Calculated properties

We ran DFT-r2SCAN on hydrogen interstitial migration in Ta$_{2}$AlC (No. 194) (remark: not checked against measurements) and found that its migration barrier for diffusion within the (001) plane (without zero-point energy) is 0.48 eV and its migration barrier for diffusion within the (001) plane (with zero-point energy) is 0.50 eV.
We ran r2SCAN+rVV10 on a free-standing ZrO$_{2}$ slab (parent phase: polar orthorhombic Pca21, orientation: (111), cation layers: 8) (polar axis c, with 1 × (F⁻ added on the positive face and O replaced by F on the negative face) per 46 Å² cell) (remark: not checked against measurements) and found that its surface stress along the cell's 7.17 Å edge (positive if tensile) is 4.98 N/m, its surface stress perpendicular to the cell's 7.17 Å edge (positive if tensile) is 3.04 N/m and its magnitude of the shear surface stress along the cell's 7.17 Å edge is 0.22 N/m.
When Mo((CH3)3CN)2(C2H4)Cl adsorbed on Mo(110) is calculated with rev-vdW-DF2 (remark: some starts fell apart, so it may be short-lived), the shortest bond from adsorbate Mo to surface Mo is 2.61 Å, the shortest bond from adsorbate C to surface Mo is 2.19 Å, the shortest bond from adsorbate H to surface Mo is 2.12 Å, the shortest bond from adsorbate N to surface Mo is 1.99 Å, the shortest bond from adsorbate Cl to surface Mo is 2.59 Å and the Mo-C bond length within the adsorbate is 2.60 Å.
We ran DFT (LDA) on polar orthorhombic (Pca21) Hf$_{0.5}$Zr$_{0.5}$O$_{2}$ with Ce on 12.5% of the cation sites (stress-free, one quasi-random Hf14Zr14Ce4O64 cell) and found that its lattice constant a is 5.230 Å, its lattice constant b is 5.050 Å and its lattice constant c is 5.076 Å.
We ran ωB97M-V//ωB97X-D3(BJ) on the reaction MgClI(g) → MgCl(g) + I(g) (remark: not checked against measurements) and found that its bond dissociation energy at 0 K is 3.38 eV.
We ran PBE0-D3(BJ)//ωB97X-D3(BJ) on the gas-phase ion-pair formation e⁻ + Nb(NMe2) → Nb⁺ + NMe2⁻ + e⁻ (remark: not checked against measurements; an atom's spin-orbit lowering may be too small) and found that its thermochemical threshold energy at 0 K is 9.85 eV.
We ran transition-state theory on PBEsol on one Rh adatom on Rh(111) with substitutional Zn at x = 0.25 in the first atomic layer (remark: not checked against measurements; the added element's arrangement is assumed) and found that its rate per path of hopping in the easiest direction (25 °C) is 440000 s⁻¹, its rate per path of hopping in the easiest direction (100 °C) is 9.7e+06 s⁻¹, its rate per path of hopping in the easiest direction (250 °C) is 3.3e+08 s⁻¹ and its rate per path of hopping in the easiest direction (400 °C) is 2.3e+09 s⁻¹.
When N trapped at a vacancy in Hf (P63/mmc) (N next to 5 Hf) is calculated with DFT-r2SCAN (remark: not checked against measurements; a site further from the vacancy may bind it more), the binding energy of interstitial N to the vacancy (positive if they attract, without zero-point energy) is -0.50 eV and the binding energy of interstitial N to the vacancy (positive if they attract, with zero-point energy) is -0.49 eV.
When an oxygen interstitial in zincite (zinc monoxide) (charge +1, spin 1/2, about C1 symmetry, nucleus: Zn with 4 O at 1.91 to 2.07 Å, 2.07 Å from the atom with the most spin, mean of 2 alike) is calculated with PBEsol on HSE06 geometries (remark: the isotropic part lacks core polarization), the isotropic ⁶⁷Zn hyperfine coupling a is -5.98 MHz and the axial ⁶⁷Zn hyperfine coupling b (A∥ = a + 2b) is 1.83 MHz.
When the reaction Si-C + H2O → Si-OH + H-C of one molecule with one Si-C bond in amorphous silicon oxycarbide with 9% C and no H (modelled as Si42C10O64) (at one 1.94 Å bond picked for a low transition state, with the attacked Si bonded to 3 O and 1 C, and the leaving C to 4 Si at angles of 106°, 110° and 114° to the bond) is calculated with rev-vdW-DF2 on r2SCAN+rVV10 geometries (remark: not checked against measurements; the glass is a bond-switching model), the energy of the molecule beside the bond before it reacts (relative to the free gas and the empty glass) is -0.51 eV.
We ran r2SCAN+rVV10 on a bilayer of α-In2Se3 (fourfold side up) on α-In2Se3 (fourfold side down) with its upper layer shifted 7/12 of the cell's long diagonal from AbBcA AbCcA stacking (sites lettered from the bottom, anions in capitals, AbBcA BcAaB is at 1/3) (remark: not checked against measurements) and found that its energy relative to AbBcA BcAaB stacking is 16.33 meV per unit cell and its interlayer spacing between the facing atomic planes is 3.176 Å.
We ran harmonic transition-state theory on optB88-vdW//rev-vdW-DF2 on the reaction Cu(acac)* + O* → Cu* + CH3C(O)2CHC(CH3)O* on Cu(111) (acac: acetylacetonate) (remark: the same calculation in rev-vdW-DF2 missed its lab check on barriers; the saddle is only one stage's, and another may be higher; DFT didn't follow the whole path) and found that its log10 of the forward rate constant in s⁻¹ (200 °C, per site at unit coverages) is -1.3, its log10 of the forward rate constant in s⁻¹ (300 °C, per site at unit coverages) is 0.8, its log10 of the forward rate constant in s⁻¹ (400 °C, per site at unit coverages) is 2.3 and its log10 of the backward rate constant in s⁻¹ (300 °C, per site at unit coverages) is 10.0.
We ran scalar-relativistic Hartree-Fock on the isolated neutral Ti–Ga diatomic system (lowest electronic state found, spin-unrestricted) (remark: unlike r2SCAN's) and found that its net number of unpaired spins (0.4 Å apart) is 3, its net number of unpaired spins (0.45 Å apart) is 1, its net number of unpaired spins (0.6 Å apart) is 5, its net number of unpaired spins (0.9 Å apart) is 5, its net number of unpaired spins (1 Å apart) is 5 and its net number of unpaired spins (1.1 Å apart) is 5.
When a C atom (in C2H5; bonded to 3 H and C) of reacted ZnEt2 (split into C2H5Zn (on Ge) and C2H5 (on Si)) on H-terminated Si$_{0.5}$Ge$_{0.5}$(100)-(2×1) (one H per dimer atom) (coverage 0.82 per nm²) is calculated with HSE06 ΔSCF on r2SCAN+rVV10 geometries (remark: not checked against measurements; one random arrangement of the alloy; other products may be lower), the core-level C 1s binding-energy shift (relative to C bonded to 3 H and C in gaseous ZnEt2) is -0.64 eV.
We ran r2SCAN+rVV10 on Zn adatom on free-standing 1H-MoSe$_{2}$ monolayer with a MoSe_3 vacancy cut from the upper face, one Mo removed with three of its Se neighbours (where it lands from above) and found that its Bader charge of Zn is 0.44 e, its Hirshfeld moment of Zn is 0.00 μB, its net spin moment is 0 μB, its shortest Zn-Se distance is 2.44 Å and its shortest Zn-Mo distance is 2.77 Å.
We ran r2SCAN on r2SCAN+rVV10 geometries on intact adsorbed N2 on bare TiN(100) surface (coverage 0.86 per nm²) and found that its work function with the adsorbate is 2.94 eV.
When the ligand exchange [Co(H$_{2}$O)$_{6}$]²⁺ + NO$_{2}$⁻ ⇄ [Co(NO$_{2}$)(H$_{2}$O)$_{4}$]⁺ + 2 H$_{2}$O in aqueous medium (ligand, in any protonation state: nitrite) is calculated with ωB97M-V/SMD//B3LYP-D4 with no outer waters (remark: this method missed its lab check; the method's mean absolute error on like measurements is 8.1 log units), the log10 of the binding constant at 25 °C is 4.6 and the standard Gibbs energy of reaction at 25 °C is -26.5 kJ/mol.
We ran r2SCAN+rVV10 on MoCl5 adsorbed on hydroxylated α-Al2O3(0001), with 15.3 bridging OH per nm² (coverage 0.73 per nm², intact) (remark: at best metastable, as a reacted form is lower in r2SCAN+rVV10; a bond of the surface opens) and found that its net Bader charge on the adsorbate is -0.32 e, its vacuum level shift on adsorption is 1.80 eV and its magnitude of the adsorbate's Hirshfeld spin moment is 1.02 μB.
We ran DFT-r2SCAN on F_O in amorphous In-Ga oxide (In:Ga = 2:1) (at an O site originally bonded to Ga at 1.86 Å, Ga at 1.94 Å, In at 2.26 Å) (remark: a learned potential made the glass; not checked against measurements; one site in one model) and found that its reaction energy of filling the O vacancy (negative if favourable) (from ½F2, charge 0 when empty and +1 when filled, Fermi level at the conduction band minimum) is -5.58 eV and its reaction energy of filling the O vacancy (negative if favourable) (from ½F2, charge +2 when empty and +1 when filled, Fermi level at the conduction band minimum) is -3.80 eV.
We ran DFT-PBEsol on polar orthorhombic (Pca21) ZrO$_{2}$ with Ga on 12.5% of the cation sites and compensating vacancies on 3.12% of the O sites ((001) film at 0% biaxial strain, one quasi-random Zr28Ga4O62 cell, single domain, axis 1 the long one and 3 along the polarization as counted from fluorite) (remark: not checked against measurements; the polar phase is strongly distorted) and found that its piezoelectric constant e33 is -1.13 C/m², its piezoelectric constant e31 is 1.10 C/m², its piezoelectric constant e32 is -2.11 C/m², its piezoelectric constant e15 is -0.01 C/m² and its piezoelectric constant e24 is 0.92 C/m².
When a freestanding 1.73 nm thick membrane with (111) surface orientation, made of nickel monoaluminide (No. 221) (21 atomic layers, both faces Al-terminated) is calculated with PBEsol on rescaled r2SCAN geometries (remark: this method missed its lab check on elements' work functions), the work function is 4.31 eV.
When a Zn atom (bonded to 4 O; 2.70 Å from the defect) at interstitial H (charge -1; as a hydroxyl; nearest metals In at 2.6 Å, Zn at 2.6 Å, In at 2.7 Å, Zn at 2.7 Å and In at 2.8 Å) in amorphous multicomponent oxide with In, Ga and Zn cations in a mole ratio of 5:1:6 is calculated with DFT-r2SCAN (remark: such values missed their lab check; a learned potential made the glass; the structure isn't a minimum in HSE06; it may ionize in a larger cell; metals trap two of the electrons, and in HSE06 such forms are almost never as stable as charge +1), the quadrupole coupling C_Q of ⁶⁷Zn is 39.8 MHz and the field-gradient asymmetry η is 0.14.
We ran ωB97M-V//ωB97X-D3(BJ) on gaseous Hf(NMe2)3(OiPr) (name: tris(dimethylamido)(isopropoxo)hafnium) (remark: the ion is at best metastable) and found that its Hf 5d share of the extra electron's orbital in the relaxed anion is 42 %, its Hf 6s share of the extra electron's orbital in the relaxed anion is 26 %, its N 2p share of the extra electron's orbital in the relaxed anion is 4 %, its share of the extra electron's orbital in the relaxed anion that lies outside the free atoms' occupied shells is 19 % and its root-mean-square radius of the extra electron's orbital in the relaxed anion is 2.4 Å.
When a Si atom (bonded to 3 O at 1.66 to 1.76 Å and 2 C at 2.02 to 2.12 Å; bonded to the added C; 1.2 Å into the amorphous SiO2 from the interface at the C face (000-1) of 4H-SiC) at interstitial C (charge 0; 0.4 Å into the amorphous SiO2 from the interface at the C face (000-1) of 4H-SiC) in a stack of SiO$_{2}$ on the polar planes of SiC (4H polytype, model 3) is calculated with r2SCAN ΔSCF on HSE06 geometries (remark: atoms' shifts narrowly missed their lab check; one small model of the interface; a lower structure may be missing; the frozen core made Si's shifts 12% too large in test molecules; not converged with the cell's size), the core-level Si 2p binding-energy shift (relative to the same atom without the defect) is -0.21 eV.